Computed values

compound & symmetry & functional & result \\
\hline
rhombohedral Cu2MnVCl6 & R-3, No. 148 & PBE & calculated least direct gap 0.91 eV \\
tetragonal CrIrSbO6 & P-421m, No. 113 & r2SCAN & net moment 0.00 μB/atom \\
orthorhombic YbLuGa4 & Imm2, No. 44 & r2SCAN & bulk modulus 74 GPa \\
triclinic Li5Al2Cr3O10 & P-1, No. 2 & PBE & energy of formation -2.32 eV/atom \\
orthorhombic LaAgAl & Pnma, No. 62 & r2SCAN & density 6.36 g/cm³; energy above competing phases 39 meV/atom; cohesive energy 3.86 eV/atom; states at Fermi level 0.78 per eV per atom \\
LiPd2GaO6 & C2 & r2SCAN & volume 11.4 Å³/atom \\
hexagonal Ag2UCl6 & P-6, No. 174 & r²SCAN+rVV10 & shear modulus 15 GPa; Young's modulus 40 GPa \\
cubic LiPd2Sn & Fm-3m, No. 225 & r2SCAN & net moment 0.00 μB/atom \\
BaGa2GeS6 & P1 & an optimally tuned hybrid (PBE-based, with a spin-orbit correction) & calculated excess of the least direct gap over the band gap, by the optimally tuned hybrid 0.08 eV \\
Hf3Ru3Ge2P & P-62m & r2SCAN & density 11.89 g/cm³; energy above competing phases 22 meV/atom; cohesive energy 6.36 eV/atom; states at Fermi level 0.47 per eV per atom \\
orthorhombic RbBi2F7 & Cmm2, No. 35 & HSE06 & calculated band gap 5.49 eV \\
half-Heusler titanium nickel stannide & - & r2SCAN & net moment 0.00 μB/atom \\